At the r2SCAN+rVV10 level, a reconstruction of the F-bearing fluorinated (101̄0) face of hexagonal wurtzite ZnO, with 0.7 O removed per nm² and 2 F put in place of each (cell area 1.34 nm²) (remark: a rebuilt layer, which a real surface needn't reach) shows a ⟨q_Bader⟩ before modification, surface Zn sites taking up 1 added F of 1.35 e, an average Bader charge on surface Zn atoms with 1 added F, after surface modification of 1.40 e, a ⟨d⟩ before modification (intact back bonds to F and O, surface Zn receiving 1 added F) of 2.017 Å and a ⟨d⟩ after modification (intact back bonds to F and O, surface Zn with 1 added F) of 2.019 Å.